First-principles data

Task: estimate the HSE06 on r²SCAN geometries result for an H atom (neighbours Ga at 1.63 Å (which has 3 O), Zn at 1.77 Å (3 O); nearest O at 2.70 and 2.71 Å) at an O vacancy holding one H (charge 0; as H on metal; the missing O was bonded to 2 Ga and 1 Zn; nearest metals Zn at 1.8 Å, Ga at 1.9 Å, Ga at 1.9 Å, Zn at 3.2 Å and In at 3.3 Å) in amorphous form of InGaZnO₄ (remark: a learned potential made the glass; it may ionize in a larger cell; this form is never the stable one in HSE06).
Answer: integrated s spin density within the atom's PAW sphere 0.023 electrons